DFT results

Ba3AlO (barium aluminum oxide) (#221) was studied in PBEsol, where its formation energy from the elements equals -1.13 eV/atom.